- amorphous InGaZnO4 (cooled at 3 K/ps), Zn atom (bonded to 4 O; 3.76 Å from the defect) at interstitial H (charge +1; as a hydroxyl; nearest metals Zn at 2.3 Å, Ga at 2.4 Å, In at 2.5 Å, In at 2.8 Å and Zn at 3.0 Å): DFT-r2SCAN (remark: not checked against measurements; a learned potential made the glass; includes a lasting rearrangement of the glass; without the cell's charged background, about 0.2 eV higher per unit of positive charge; with the core hole its sign may differ) initial-state Zn 1s core-level binding energy shift relative to the Zn average in the defect-free film 0.31 eV, initial-state ΔBE(Zn 1s) vs. the same atom without the defect 0.06 eV